Simulation summary

compound, symmetry, case, functional, remark, result
amorphous SiO2 surface bearing 4.1 OH groups per nm², -, "reaction Ru(chd)(CO)3 → Ru(chd)(CO)2* + CO (Ru(chd)(CO)3 = tricarbonyl(1,3-cyclohexadiene)ruthenium), surface cell area 1.45 nm², p = 10 Pa", transition-state theory on r²SCAN+rVV10, not checked against measurements; one patch of a glass that a learned potential made; the slab has a lower form; with estimated vibrations, "activation energy from the local Arrhenius slope for gaseous product desorption at 250 °C 0.10 eV; base-10 logarithm of the Arrhenius A factor for release of the gaseous product from the surface, in s⁻¹, at 250 °C 13.5; log10(k_des/s⁻¹) of the gaseous product at 250 °C 12.5"
a-InGaZnO4 obtained at a quenching rate of 270 K ps⁻¹, -, "Ga atom (bonded to 4 O; 3.75 Å from the defect) at an O vacancy (charge +2; the missing O was bonded to 1 In, 1 Ga and 1 Zn; nearest metals Zn at 1.7 Å, In at 2.1 Å, Ga at 2.9 Å, Zn at 3.2 Å and Zn at 3.5 Å)", HSE06 on r²SCAN geometries, such values missed their lab check; a learned potential made the glass; includes a lasting rearrangement of the glass, ⁷¹Ga quadrupolar coupling constant C_Q 12.5 MHz
reaction Mo((CH3)3CN)2(N(CH3)2)2(g) + 24 N2O(g) → Mo(s) + 12 CO2(g) + 15 H2(g) + 26 N2(g), -, -, ωB97M-V with measured sublimation enthalpies, this method missed its lab check, reaction enthalpy ΔH at T = 298 K -69.16 eV
interstitial H in amorphous In-Zn oxide (In:Zn = 1:1), -, "charge -1, with H bonded to Zn at 1.65 Å, In at 1.94 Å, and 2.43 Å from the nearest O", r2SCAN, a learned potential made the glass; this method's wavenumbers just missed their lab check, highest harmonic vibrational frequency of H 1512 1/cm; H Bader charge -0.45 e
H-terminated Si(111) (one H per surface Si atom), -, "etch step (*Si)3Si• + Cl2(g) → (*Si)3SiCl + Cl(g) (the dangling bond taking Cl from Cl2), lateral cell size: 1.15 nm²", HSE06-D3(BJ)//r²SCAN+rVV10, this method missed its lab check on barriers; no saddle was found; other bonds change too; semilocal DFT tends to lower or remove radicals' barriers; the barrier from the intact adsorbed state is unknown, "overall activation energy (maximum energy rise from any state to any later state, desorption included) 1.55 eV"
*CCOH → *CCO + *H over Ru(10-11), -, -, RPBE//rev-vdW-DF2, -, transition-state energy relative to the adsorbed reactant 1.15 eV
(-111)-oriented monoclinic HfO2 after surface hydroxylation (2.3 × 10¹⁴ terminal and 2.3 × 10¹⁴ bridging OH groups/cm²), -, "C atom (bonded to 3 H and C; one of 2 alike) of intact adsorbed AlMe2(OiPr), adsorbate coverage of 0.76 per nm²", r²SCAN+rVV10, -, C-H bond distance 1.09 Å; bond distance R(C–C) 1.52 Å; z − z(top heavy atom of the adsorbate-free surface) 1.8 Å
TiAl3, "I4/mmm, #139", "Mg substitutional on Ti (Mg(Ti)), chemical potentials bounded by the elemental phases or spontaneous vacancy formation, competing compounds not considered", PBEsol on r²SCAN geometries, not checked against measurements, dissolution energy of Mg from bulk Mg (Ti-rich) 2.06 eV; dissolution energy of Mg from bulk Mg (Al-rich) 0.44 eV